First-principles data

## C3NTi2V2 in R-3m, rhombohedral
PBEsol+DMFT results
long-time d-shell moment in the paramagnet (maximum over sites): 0.140 Bohr magnetons
max. instantaneous d moment: 1.735 Bohr magnetons
quasiparticle mass renormalization: 1.180

## At2Ca in P-3m1, trigonal
MS1 results
electron effective mass m*: 0.22 m_e

## Gd3NbO7 in C2221
PBEsol results
atomic volume: 14 Å³ per atom

## C4HfTaV2 in C2/m, monoclinic, +1.5% [100] uniaxial strain
PBEsol+DMFT results
long-time d-shell moment in the paramagnet (maximum over sites): 0.189 Bohr magnetons
max. instantaneous d moment: 1.747 Bohr magnetons
quasiparticle mass renormalization: 1.185

## Al2FeIr2MnTi2 in P-4m2, tetragonal
SCAN+rVV10 results
density of states within about 0.2 eV of the Fermi energy: 0.460 states/eV per atom
spin polarisation near the Fermi level: -91.92 %
maximum site-projected spin moment: 1.156 Bohr magnetons

## C2H4P4 in Cc, monoclinic, at 3 GPa
r2SCAN+D3(BJ)-ATM results
electron effective mass m*: 0.55 m_e

## Ga2In2SeTe5 in P1, triclinic
PET-OMat-S (machine-learned potential) results
remark: without LO-TO splitting
maximum zone-center phonon frequency (no LO-TO splitting): 212 cm^-1

## Co2Si2Ti in I4/mmm, tetragonal
r2SCAN+rVV10 results
density of states within about 0.2 eV of the Fermi energy: 0.488 states/eV per atom

## CTa2Zn2 in R-3m, rhombohedral, lattice parameters set to Ta2Au2C values
PBEsol results
density of states within about 0.2 eV of the Fermi energy: 0.459 states/eV per atom
C11: 208.7 GPa
C12: 85.73 GPa
C13: 55.47 GPa
C33: 160.6 GPa
C44: 5.73 GPa

## AlH5Na2 in P4/mmm, tetragonal, +2.4% equibiaxial strain in (110)
r2SCAN+rVV10 results
calculated minimum direct energy gap: 2.554 eV

## BaBi2Si in Cmcm, orthorhombic
LDA results
formation energy: -0.3 eV per atom

## Fe6PdPt in C2/m, monoclinic, ordered P4/mmm structure
PBEsol results
atomic volume: 12 Å³ per atom